First-principles data

## surface reaction MoOCl4_ads → MoCl4_ads + O_ads on Mo(110) with 5.3 × 10¹⁴ cm⁻² of preadsorbed Cl, 1.12 nm² cell
rev-vdW-DF2 results
remark: the saddle has no imaginary mode on a rigid slab; the layer rearranges into a higher form than its reference, and a lower one may exist; the barrier may be too low, as DFT didn't follow the whole path
r(Mo···O) of the scissile bond in the transition structure: 2.61 angstrom
transition-state net Bader charge of the adsorbate: -2.07 e
zero-point vibrational energy correction to the forward reaction barrier: -0.01 eV

## decomposition of adsorbed MoO(H2O)(NH) to adsorbed MoO(NH) and H2O over the Mo/N-terminated (001) surface of β-Mo2N
rev-vdW-DF2 results
r(Mo···O) of the scissile bond in the transition structure: 3.16 angstrom
ν‡ (magnitude of the imaginary frequency, fixed slab): 63 cm⁻¹
transition-state net Bader charge of the adsorbate: -0.91 e
zero-point vibrational energy correction to the forward reaction barrier: -0.04 eV